Calculated properties

DFT-r2SCAN predicts that interstitial P (P_i) in TiSi2 in Fddd, orthorhombic (P on the Si site with the host atom pushed off it, p(PH3) = p(H2) = 1 bar, assuming no compound formation) (remark: not checked against measurements; a lower, broken-up form of the interstitial isn't counted) has a base-10 logarithm of the solid solubility of phosphorus at 100 °C in atoms per matrix atom of -27.7, a base-10 logarithm of the solid solubility of phosphorus at 400 °C in atoms per matrix atom of -14.7 and a base-10 logarithm of the solid solubility of phosphorus at 800 °C in atoms per matrix atom of -8.5.
RPBE on rescaled r²SCAN geometries predicts that P trapped at a vacancy in Ru in P63/mmc (vacancies in equilibrium, under 1 bar of P2, if no compound forms) (remark: not checked against measurements) has a base-10 logarithm of the solid solubility of phosphorus at 800 °C in atoms per matrix atom of -2.0.